Ta at the Σ7 (111) twist grain boundary in fcc Cu, 0.86 solute atoms per nm² by RPBE (remark: the same calculation in r2SCAN missed its lab check) => segregation energy from its most stable site in bulk Cu (negative if bound) (most stable site) -0.23 eV